First-principles data

Compound  Space group  Case  Functional  Remark  Result
VAlO₃  P2₁/m, No. 11  -  r²SCAN  not the ground state  enthalpy of formation -2.86 eV per atom
NiCuAl₂  Cm, No. 8  neutral Ni on the Al site (Ni_Al) (next to 9 Al and 3 Ni), 36-atom cell  HSE03  -  density of states within about 0.4 eV of the Fermi energy 0.399 states/eV per atom